- C2SiTi3V in Cmcm, at the lattice parameters of HfTi3SiC2: DFT-r2SCAN average nearest-neighbour interatomic distance 2.202 Å, V-site bond length averaged over the 2 nearest neighbours 2.147 Å
- chalcopyrite AlCuS2 in I-42d, shear strain of +4.5% between the [100] and [001] directions: DFT-HSE06 average nearest-neighbour interatomic distance 2.271 Å, shortest S–X distance (X in the first shell) 2.248 Å, longest S bond length in the first coordination shell 2.333 Å
- barium copper manganese telluride (BaCuMnTe3) in P21/m, at the lattice parameters of BaCuMnSe3: DFT-PBEsol average nearest-neighbour interatomic distance 2.654 Å, average Te-site bond length (first coordination sphere) 2.583 Å
- zinc lanthanum bismuth oxide (Zn2LaBiO6) in R-3, shear strain of +1.8% between the [11-20] and [1-100] directions: DFT-HSE06 average nearest-neighbour interatomic distance 2.050 Å, shortest La–X distance (X in the first shell) 2.420 Å, longest La bond length in the first coordination shell 2.439 Å